Simulation summary

With r2SCAN, we obtain for an O atom (bonded to 3 In; 3.90 Å from the defect) at interstitial H (charge -1; as a hydroxyl; nearest metals In at 2.5 Å, In at 2.8 Å, In at 2.8 Å, Ga at 2.8 Å and Zn at 2.9 Å) in non-crystalline In–Ga–Zn oxide with [In]:[Ga]:[Zn] = 10:1:1 (remark: such values missed their lab check; a learned potential made the glass; it may ionize in a larger cell; metals trap two of the electrons, and in HSE06 such forms are almost never as stable as charge +1; includes a lasting rearrangement of the glass) a quadrupole coupling C_Q of ¹⁷O of 4.58 MHz and a field-gradient asymmetry η of 0.15.
With r²SCAN-D4//ωB97X-D3(BJ), we obtain for the gas-phase reaction e + TaH2F2 → TaH2F + F⁺ + 2e (remark: not checked against measurements) a thermochemical threshold energy at 0 K of 24.23 eV.
With HSE06, we obtain for a Sr monovacancy (VSr) in tetragonal SrTiO3 (charge -1, spin 1/2, about C1 symmetry, nucleus: Sr with 12 O at 2.62 to 2.87 Å, 2.72 Å from the atom with the most spin) (remark: this charge is never the stable one; some of the distortion may be the host's own; the isotropic part lacks core polarization) a principal ⁸⁷Sr hyperfine value (smallest in size) of 1.81 MHz, a principal ⁸⁷Sr hyperfine value (middle in size) of 1.85 MHz and a principal ⁸⁷Sr hyperfine value (largest in size) of 1.85 MHz.
Calculations on an O atom (bonded to 2 In and 2 Ga; 3.82 Å from the defect) at an O vacancy holding one H (charge +1; as H on metal; the missing O was bonded to 1 In and 2 Ga; nearest metals Ga at 1.8 Å, Ga at 2.2 Å, In at 2.5 Å, Ga at 2.8 Å and In at 3.6 Å) in amorphous In-Ga oxide (In:Ga = 1:1) with r2SCAN (remark: not checked against measurements; a learned potential made the glass; without the cell's charged background, about 0.2 eV higher per unit of positive charge; with the core hole its sign may differ) yield an initial-state O 1s binding-energy shift (relative to its element's mean in the defect-free film) of 0.82 eV and an initial-state O 1s binding-energy shift (relative to the same atom without the defect) of -0.15 eV.